First-principles data

A-type La2O3, Ca_La center; DFT-HSE06; Ca–O nearest-neighbour bond length for charge +1 2.24 Å; Δr(Ca) from the lattice site, q = +1 0.30 Å; Ca–O nearest-neighbour bond length for charge -1 2.29 Å; Δr(Ca) from the lattice site, q = -1 0.16 Å
ferroelectric LiTaO3, Ca_Ta center; DFT-r2SCAN; Ca–O nearest-neighbour bond length for charge +1 2.19 Å; Δr(Ca) from the lattice site, q = +1 0.10 Å; Ca–O nearest-neighbour bond length for charge -2 2.18 Å; Δr(Ca) from the lattice site, q = -2 0.02 Å; Ca–O nearest-neighbour bond length for charge -3 2.18 Å; Δr(Ca) from the lattice site, q = -3 0.04 Å